Ni2PtCoSi4 [I4mm], +1.2% biaxial strain in the (001) plane; HISS; DOS near EF (about ±0.2 eV): 0.175 states/eV per atom; strain energy per atom: 3.270 meV per atom; mean in-plane stress σ∥ (positive = tensile): 3.958 GPa
Co3Ga2Zn2 [R-3m], on the lattice of Co3Ga2Al2; r2SCAN (remark: doubtful: the average over energy may be far from the value at the Fermi level itself, and can even change the other way); DOS near EF (about ±0.2 eV): 0.791 states/eV per atom
AgLiKAs [R3m]; MACE-MPA-0 (machine-learned potential); G_Hill: 14.11 GPa; Hill-averaged Young's modulus: 35.49 GPa; elastic stiffness coefficient c11: 78.97 GPa; elastic stiffness coefficient c12: 23.61 GPa; elastic stiffness coefficient c13: 2.35 GPa; elastic stiffness coefficient c33: 33.21 GPa
Ti3LuN4 [P63/mmc]; BEEF-vdW (remark: doubtful: it includes the strain energy of another functional's geometry); E_f: -1.6 eV/atom
PbGe9 [I-4m2], -0.5% biaxial strain in the (100) plane; r2SCAN; DOS near EF (about ±0.2 eV): 0.038 states/eV per atom; strain energy per atom: 0.612 meV per atom; mean in-plane stress σ∥ (positive = tensile): -0.673 GPa
Mg3Hg2Se5 [I-4m2]; MS1; effective mass of electrons: 0.14 m₀
Mg2Cd3Se3TeS [Cm]; HSE06; mean atomic volume: 28 Å³/atom
Sn4TiZr4Sc [P4/m]; PET-OMat-S (machine-learned potential); E_f: -0.5 eV/atom
Pt5Cr [P4/mmm], +1% biaxial strain in the (001) plane; WC; DOS near EF (about ±0.2 eV): 1.294 states/eV per atom; spin polarization P close to the Fermi level: 6.15 %; magnetocrystalline anisotropy energy per unit volume (positive values favor an easy axis): 0.272 MJ/m³; orbital part of the moment on the most strongly magnetic element: 0.021 μ_B; strain energy per atom: 3.426 meV per atom; mean in-plane stress σ∥ (positive = tensile): 3.616 GPa
ZnSr3O4 [Pm-3m]; TM; E_f: -2.3 eV/atom
Ca4TeSF4 [Cmmm]; MACE-MPA-0 (machine-learned potential); mean atomic volume: 18 Å³/atom
Lu6O3N2 [C2/m], +1.5% biaxial strain in the (100) plane; r2SCAN; cell parameter a: 5.737 angstrom; b: 10.13 angstrom; length of lattice vector c: 5.852 angstrom; crystallographic density Dx: 11.69 g/cm^3; average nearest-neighbor distance: 2.314 angstrom; shortest Lu–neighbor distance in the first coordination shell: 2.299 angstrom
HgCoBa2O4 [P2/m]; PBEsol+SOC; calculated bandgap energy: 0.0 eV
CH4P2Se [P21212], at 0.5 GPa; rVV10; mean atomic volume: 15 Å³/atom
Zn8S6TeSe [Pm]; LDA (remark: doubtful: it includes the strain energy of another functional's geometry); E_f: -0.8 eV/atom
ZnB2C8N8 [P-3m1]; DD-r²SCANH; calculated direct band gap: 9.674 eV
SnSc2CdO6 [R3], +0.5% uniaxial strain along [0001]; PBEsol; strong-absorption onset (α = 10 μm⁻¹): 3.848 eV; 589 nm reflectivity: 15.58 %; refractive index at 589 nm: 2.304; imaginary refractive index (589 nm): 0.000; refractive index at 193 nm: 1.998; imaginary refractive index (193 nm): 1.388
InScTe3 [Cmc21]; rev-vdW-DF2; mean atomic volume: 33 Å³/atom
In2LiAgTe4 [Aem2]; r2SCAN (remark: doubtful: it includes the strain energy of another functional's geometry); E_f: -0.5 eV/atom
AlGaSe3 [Cmc21], +2% uniaxial strain along [001], other dimensions held; r²SCAN+D3(BJ); hole eff. mass (directional harmonic avg.): 0.735 m₀; strain energy per atom: 3.646 meV per atom; uniaxial stress (+ tensile, − compressive): 2.592 GPa
AuPd2V [Cmcm]; PBEsol (remark: not the ground state); E_f: -0.2 eV/atom
AlAg2NaCl6 [R3], +2.4% biaxial strain in the (10-10) plane; PET-MAD-S 1.6 (machine-learned potential); strain energy per atom: 3.253 meV per atom; mean in-plane stress σ∥ (positive = tensile): 0.952 GPa
CdZn2Sn3S3Se3 [Cm]; MACE-MPA-0 (machine-learned potential); E_f: -0.5 eV/atom
zinc blende BeS [F-43m]; PBEsol+D3(BJ); calculated bandgap energy: 2.9 eV [experiment: band gap = 5.5 eV]